Computed values

amorphous Ga-Zn oxide (Ga:Zn = 2:1), O atom (neighbours Ga at 1.87 Å (which has 4 O), Ga at 1.90 Å (4 O), Ga at 1.91 Å (4 O); 2.51 Å from the defect) at an O vacancy (charge 0; the missing O was bonded to 2 Ga and 1 Zn; nearest metals Ga at 1.6 Å, Zn at 1.8 Å, Ga at 2.3 Å, Ga at 2.5 Å and Zn at 3.4 Å)
functional: DFT (r2SCAN)
remark: such values missed their lab check; a learned potential made the glass
¹⁷O quadrupole coupling constant (C_Q): 5.42 MHz
quadrupole asymmetry parameter η: 0.22

amorphous InGaZnO_x (In/Ga/Zn molar ratio 3/1/1), O atom (bonded to 1 In, 1 Ga and 1 Zn; 1.75 Å from the defect) at interstitial H (charge -1; as a hydroxyl; nearest metals Zn at 2.5 Å, Ga at 2.7 Å, In at 2.7 Å, Zn at 2.7 Å and In at 2.9 Å)
functional: LAK on r2SCAN geometries
remark: such values missed their lab check; a learned potential made the glass; it may ionize in a larger cell; metals trap two of the electrons, and in HSE06 such forms are almost never as stable as charge +1
¹⁷O quadrupole coupling constant (C_Q): 3.45 MHz

amorphous indium zinc oxide with an atomic In:Zn ratio of 1:3, O atom (bonded to 4 Zn; 3.95 Å from the defect) at interstitial H (charge -1; as H on metal; nearest metals Zn at 1.6 Å, Zn at 1.7 Å, Zn at 2.0 Å, Zn at 2.6 Å and Zn at 3.4 Å)
functional: DFT (r2SCAN)
remark: such values missed their lab check; a learned potential made the glass; usually not the lowest form at this charge
¹⁷O quadrupole coupling constant (C_Q): -1.84 MHz
quadrupole asymmetry parameter η: 0.74

amorphous InGaZnO_x (In/Ga/Zn molar ratio 10/1/1), O atom (bonded to 2 In and 1 Ga; 3.12 Å from the defect) at an O vacancy holding two H (charge +2; as one H on metal and a hydroxyl; the missing O was bonded to 3 In and 1 Ga; nearest metals Ga at 1.8 Å, In at 2.2 Å, In at 2.5 Å, In at 2.8 Å and In at 3.6 Å)
functional: DFT (r2SCAN)
remark: such values missed their lab check; a learned potential made the glass; includes a lasting rearrangement of the glass
¹⁷O quadrupole coupling constant (C_Q): 4.78 MHz
quadrupole asymmetry parameter η: 0.06

amorphous indium zinc oxide with an atomic In:Zn ratio of 5:1, O atom (bonded to 4 In at 2.12 to 2.43 Å), defect-free, quenched sample 4
functional: HSE06 on r2SCAN geometries
remark: such values missed their lab check; a learned potential made the glass
¹⁷O quadrupole coupling constant (C_Q): 1.76 MHz

amorphous indium zinc oxide with an atomic In:Zn ratio of 2:1, O atom (bonded to 4 In at 2.13 to 2.41 Å) (the higher in coupling of 2 such), defect-free, quenched sample 7
functional: DFT (r2SCAN)
remark: such values missed their lab check; a learned potential made the glass
¹⁷O quadrupole coupling constant (C_Q): 1.87 MHz
quadrupole asymmetry parameter η: 0.51

amorphous gallium zinc oxide with an atomic Ga:Zn ratio of 1:2, O atom (bonded to 1 Ga and 2 Zn at 1.83 to 1.99 Å), defect-free, quenched sample 7
functional: DFT (r2SCAN)
remark: such values missed their lab check; a learned potential made the glass
¹⁷O quadrupole coupling constant (C_Q): 3.84 MHz
quadrupole asymmetry parameter η: 0.77

amorphous gallium zinc oxide with an atomic Ga:Zn ratio of 1:5, O atom (bonded to 4 Zn at 1.93 to 1.96 Å), defect-free, quenched sample 6
functional: DFT (r2SCAN)
remark: such values missed their lab check; a learned potential made the glass; the sign means little, as η is near 1
¹⁷O quadrupole coupling constant (C_Q): 1.40 MHz
quadrupole asymmetry parameter η: 0.93